r2SCAN+rVV10 run on NF3 adsorbed on the β-Si3N4(0001) surface bearing 6.0 F and 6.0 NH groups per nm², adsorbed as the whole molecule, 0.67 per square nanometre finished: net Bader charge on the adsorbate = 0.00 e, vacuum level shift on adsorption = -0.01 eV
HISS run on quartz (silicon dioxide) (No. 154), (Hf_{Si}–V_{O}) defect complex, net magnetization 0 μB (q = +2), 1 μB (q = +1), metastable geometry for q = +1 (remark: it has rearranged away from the named sites; one charge is never the lowest (negative U); an unsure charge correction; one vibration describes it poorly; such values missed their lab check) finished: Huang Rhys factor (charge +2, from the geometry of charge +1) = 60, effective phonon energy (charge +2, along the +2/+1 configuration coordinate) = 19 meV, Huang Rhys factor (charge +1, from the geometry of charge +2) = 110, effective phonon energy (charge +1, along the +2/+1 configuration coordinate) = 19 meV, emission width at 0 K (hole capture at charge +1) = 0.48 eV
RPBE ΔSCF on r2SCAN+rVV10 geometries run on Ru(0001)-p(2×2)-O (θ = 1/4, hcp sites), surface O atom (bonded to 3 Ru, and to Pt of the adsorbate; 0.1 Å above the adsorbate-free surface's top heavy atom) beside intact adsorbed Pt(MeCp)Me3, adsorbed at a surface density of 0.99 × 10¹⁴ per cm² (remark: its lab check passed, but had no case like this; partly dissociated, with a bond stretched by over 18%) finished: core-level O 1s binding energy (from the Fermi level, calibrated to one measured line) = 530.46 eV
r2SCAN+rVV10 run on Li-P co-doped wurtzite GaN with 4.17% Li and 4.17% P on the cation sites, cell and ions relaxed to zero stress, single Ga44Li2P2N48 SQS cell finished: mean Born effective charge of N (perpendicular to c) = -2.62 e, mean Born effective charge of N (along c) = -2.74 e
r2SCAN+rVV10 run on amorphous Si52N56H16 (a model of Si-rich SiN:H at 13 at.% H concentration), reaction Si-H + H2O → Si-OH + H2 of one molecule with one Si-H bond, at one 1.49 Å bond picked for a low transition state and for a low product, with the attacked Si bonded to 2 H and 2 N, and the leaving H to 1 Si, at the transition state (remark: the glass is a bond-switching model) finished: imaginary wavenumber with the rest of the glass held still = 1203 cm-1, distance from the attacked Si to the leaving H = 1.91 Å, distance from the attacked Si to the molecule's O = 1.74 Å, distance from the molecule's O to the transferred H = 1.10 Å, distance from the leaving H to the transferred H = 1.18 Å
rev-vdW-DF2 run on the reaction Mo((CH3)3CN)(N(CH3)2)* → Mo(N(CH3)2)* + (CH3)3CN* on Mo(111) finished: Mo-N distance in the transition state (breaking bond) = 3.08 Å, magnitude of the transition state's imaginary frequency (rigid slab) = 39 cm-1, net Bader charge on the adsorbate in the transition state = -1.21 e, zero-point correction to the forward barrier = -0.03 eV
HSE06-D3(BJ)//r2SCAN+rVV10 run on dimerized Si(100)-(2×1) with one terminal Si-H bond per dimer atom, etch step (*Si)2(*SiH)SiF + HF(g) → (*Si)2SiF2 + *SiH2 (HF breaking the Si-Si dimer bond; doped with As; As in place of a subsurface Si, two bonds from the site), lateral cell size: 1.18 nm² (remark: not checked against measurements; a state is metallic, and so sensitive to the k-mesh; its electronic state is in doubt) finished: adsorption energy before reaction (negative if bound) = -0.33 eV
rev-vdW-DF2 run on clean Si0.25Ge0.75(001)-2×1, band of the bend of SiH bonded to two Cl and Si (the higher in wavenumber of 2 such; one mode per cell) at the reacting site after the step SiH2Cl2(g) → SiHCl2* + H* (at the two atoms of one dimer (bare Si and bare Si)), slab model with a cell area of 2.5 nm² (remark: not checked against measurements; the product may have lower forms) finished: infrared intensity (per cell, field normal to the surface) = 0.0 km/mol
a collision-limit estimate on ωB97M-V//PBE0-D3(BJ) run on gas-phase reaction Hf(NMe2)3(NEtMe) → Hf(NMe2)2(NEtMe) + NMe2 (remark: not checked against measurements) finished: log10 of an upper bound on the high-pressure rate constant in s⁻¹ (200 °C) = -23.7, log10 of an upper bound on the high-pressure rate constant in s⁻¹ (300 °C) = -16.1, log10 of an upper bound on the high-pressure rate constant in s⁻¹ (400 °C) = -10.7
optB88-vdW//rev-vdW-DF2 run on CH3Br* on Si-terminated t-MoSi2(112) (remark: the same calculation in rev-vdW-DF2 missed its lab check) finished: adsorption energy (negative if bound) = -0.47 eV, formation energy (against CH4(g), HBr(g) and H2(g)) = 0.26 eV
HSE06 ΔSCF on r2SCAN+rVV10 geometries run on clean monoclinic HfO2(-111) surface, Si atom (in SiH3; bonded to 3 H, and to O of the surface) of reacted Si2H6 (split into SiH3 (on O) and SiH3 (on Hf)), adsorbed at a surface density of 0.76 × 10¹⁴ per cm² (remark: its lab check passed, but had no case like this; other products may be lower) finished: core-level Si 2p3/2 binding energy (from the vacuum level of the adsorbate-free surface, calibrated to one measured line) = 107.01 eV
TASK run on substitutional Zn at the In site with added H near the interface between amorphous Al2O3 and bixbyite In2O3(001), distance to interface 1: 3.9 Å, bixbyite In2O3 side (remark: one site in one model; shallow levels aren't counted) finished: stable charge across the gap of bixbyite In2O3 = 0.00 e
a collision-limit estimate on r2SCAN-D4//PBE0-D3(BJ) run on gas-phase reaction [Ba(OEt)2]2 → 2 Ba(OEt)2 (remark: not checked against measurements) finished: log10 of an upper bound on the high-pressure rate constant in s⁻¹ (200 °C) = -1.6, log10 of an upper bound on the high-pressure rate constant in s⁻¹ (300 °C) = 2.2, log10 of an upper bound on the high-pressure rate constant in s⁻¹ (400 °C) = 5.0
HSE06 on r2SCAN geometries run on a-InGaZnO4 cooled at a rate of 3 × 10¹² K/s, Zn atom (bonded to 4 O; 2.33 Å from the defect) at an O vacancy holding one H (charge +1; as H on metal; the missing O was bonded to 1 Ga and 2 Zn; nearest metals Ga at 1.5 Å, Zn at 2.0 Å, Zn at 2.6 Å, Ga at 2.9 Å and Ga at 2.9 Å) (remark: such values missed their lab check; a learned potential made the glass; includes a lasting rearrangement of the glass) finished: quadrupole coupling C_Q of ⁶⁷Zn = 20.5 MHz
transition-state theory with Eckart tunneling on ωB97M-V//ωB97X-D3(BJ) run on gas-phase ligand exchange Ni(EtCp)2 + AlH3 → NiH(EtCp) + AlH2(EtCp) (remark: not checked against measurements; in ωB97M-V at 300 °C it's limited by the products' separation, so only an upper bound; overstated, as the saddle lies below the reactants) finished: log10 of the rate constant in cm³ molecule⁻¹ s⁻¹ (100 °C, high-pressure limit) = -18.0, log10 of the rate constant in cm³ molecule⁻¹ s⁻¹ (200 °C, high-pressure limit) = -15.5, log10 of the rate constant in cm³ molecule⁻¹ s⁻¹ (300 °C, high-pressure limit) = -14.1, log10 of the rate constant in cm³ molecule⁻¹ s⁻¹ (400 °C, high-pressure limit) = -13.8
r2SCAN + transition-state theory with a kT/h prefactor run on near-interface O vacancy in a-Al2O3/β-Ga2O3(-201), 1.1 Å into the amorphous Al2O3 from interface 1, total charge +2, reaction: H in the O vacancy + H on a nearby anion → the vacancy + H2 (remark: one path at one site in one model; the reactants have a lower arrangement; not checked against measurements) finished: log10 of the zero-point-corrected forward rate per second (at 125 °C) = 9.2, log10 of the zero-point-corrected forward rate per second (at 400 °C) = 11.0